First-principles data

When the calcium magnesium chloride Ca₅MgCl₁₂ (C2/m, No. 12) is calculated with r2SCAN+rVV10, the mean Bader basin volume (Ca) is 13.1 Å³, the mean Bader basin volume (Mg) is 5.7 Å³ and the mean Bader basin volume (Cl) is 33.5 Å³.

We ran DFT-r2SCAN on the platinum aluminum silicide PtAlSi (F4̄3m, No. 216) (remark: metallic, and in good metals electrons carry most of the heat) and found that its bulk over shear modulus is 3.80, its longitudinal sound speed is 5.13 km/s, its transverse sound speed is 2.26 km/s, its mean sound speed is 2.55 km/s, its Debye temperature is 300 K and its minimum lattice thermal conductivity is 0.84 W/(m K).

We ran DFT-r2SCAN on MgPd₉Bi₂ intermetallic (P4/mmm, No. 123) and found that its shear modulus is 50.1 GPa, its Young's modulus is 135 GPa, its Poisson ratio is 0.34, its density is 11.7 g/cm³, its hydrostatic bulk modulus is 144 GPa and its universal anisotropy index is 0.31.

When the yttrium silver chloride YAg₂Cl₅ (C2/c, No. 15) is calculated with r2SCAN+rVV10, the mean electron effective mass is 0.45 m_e.

We ran DFT-r2SCAN on LuTiSi (P4/nmm) and found that its site moments (Lu) is -0.11 μB and its site moments (Ti) is 0.65 μB.

We ran DFT-r2SCAN on the barium vanadium oxide Ba₃V₄O₁₃ (C2/c, No. 15) and found that its distance to the next valence band is 0.00 eV.

We ran DFT-r2SCAN on dolomite-type BaSn(BO₃)₂ and found that its hole mass (in the ab plane) is 4.6 m_e and its hole mass (along c) is 9.3 m_e.

We ran DFT-r2SCAN on the barium zinc indium germanide Ba₂Zn₃InGe₄ (P4̄m2, No. 115) and found that its states at the Fermi level per eV per atom of its element (Ba 5d) is 0.14, its states at the Fermi level per eV per atom of its element (Zn 3d) is 0.010, its states at the Fermi level per eV per atom of its element (In 5s) is 0.096, its states at the Fermi level per eV per atom of its element (In 5p) is 0.080, its states at the Fermi level per eV per atom of its element (Ge 4s) is 0.029 and its states at the Fermi level per eV per atom of its element (Ge 4p) is 0.31.

We ran r2SCAN+rVV10 on the potassium gold thorium telluride KAuThTe₃ (Cmcm, No. 63) and found that its mean Bader basin volume (K) is 21.9 Å³, its mean Bader basin volume (Au) is 26.6 Å³, its mean Bader basin volume (Th) is 23.1 Å³ and its mean Bader basin volume (Te) is 42.1 Å³.

We ran r2SCAN+rVV10 shifted to the HSE06 gap on the cesium mercury rhodium chloride CsHgRhCl₆ (P312, No. 149) and found that its refractive index at long wavelengths is 1.84, its electronic permittivity is 3.38, its refractive index at 589 nm is 1.89, its birefringence at long wavelengths is 0.058, its birefringence at 589 nm is 0.072 and its Abbe number is 21.

We ran DFT-r2SCAN on NaYSiO₄ (Pnma, No. 62) and found that its bulk over shear modulus is 1.94, its longitudinal sound speed is 6.89 km/s, its transverse sound speed is 3.81 km/s, its mean sound speed is 4.25 km/s, its Debye temperature is 536 K and its minimum lattice thermal conductivity is 1.5 W/(m K).

We ran DFT-r2SCAN on the strontium nickel rhodium arsenide Sr₂Ni₃RhAs₄ (P4̄m2, No. 115) and found that its states at the Fermi level per eV per atom of its element (Sr 4d) is 0.33, its states at the Fermi level per eV per atom of its element (Ni 3d) is 0.62, its states at the Fermi level per eV per atom of its element (Rh 4d) is 0.91, its states at the Fermi level per eV per atom of its element (As 4s) is 0.052 and its states at the Fermi level per eV per atom of its element (As 4p) is 0.42.

When Ca₃PtSn₅ intermetallic (P6̄2m, No. 189) is calculated with DFT-r2SCAN, the absorption of a small sphere in water (400 to 700 nm) is 15 μm²/μm³ and the absorption of a small sphere in water (700 to 1350 nm) is 5.1 μm²/μm³.

When CaNi4Cu (P-6m2) is calculated with DFT-r2SCAN, the resistivity times mean free path along worst axis is 14.1 ×10⁻¹⁶ Ω m² and the spin polarisation of current is 31 %.

We ran DFT-HSE06 on KWF6 (P-1) and found that its theoretical least direct gap is 2.09 eV.

When the strontium magnesium ruthenium oxide Sr₃MgRu₂O₉ (P2₁/c, No. 14) is calculated with DFT-r2SCAN, the hole mass (along b) is 3.0 m_e, the hole mass (along c) is 3.7 m_e and the hole mass (along a) is 9.0 m_e.

We ran DFT-r2SCAN on Cu₃SF₂ (Imm2, No. 44) and found that its net magnetic moment is 0.00 μB/atom.

We ran r2SCAN+rVV10 on β-ReCl₄ (P2/c, No. 13) and found that its net magnetic moment is 0.00 μB/atom.

When Y3CuIn3Ge2 (P-62m) is calculated with DFT-r2SCAN, the theoretical band gap is 0.00 eV.

We ran r2SCAN+rVV10 on La₂PTe (R3m, No. 160) and found that its band centre from the Fermi level (filled shells, Te 5s) is -11.47 eV, its electrons per atom (filled shells, Te 5p) is 4.5 and its band centre from the Fermi level (filled shells, Te 5p) is -3.12 eV.

When LaY₂Cu₂ intermetallic (P4/mbm, No. 127) is calculated with DFT-r2SCAN, the mean Bader charge (La) is 0.46 e, the mean Bader charge (Y) is 1.35 e and the mean Bader charge (Cu) is -1.58 e.

We ran DFT-r2SCAN on La₂YRh₄Sn₃ intermetallic (P4̄m2, No. 115) and found that its density is 8.39 g/cm³.

When W₆Mo₅Fe intermetallic (P1̄, No. 2) is calculated with DFT-r2SCAN, the field gradient Vzz (Fe) is -0.69 ×10²¹ V/m² and the field gradient's asymmetry (Fe) is 0.75.

We ran r2SCAN+rVV10 on the francium rubidium silver arsenide FrRb₂Ag₃As₂ (R3̄m, No. 166) and found that its electrons per atom (filled shells, As 4p) is 4.4 and its band centre from the valence band top (filled shells, As 4p) is -1.23 eV.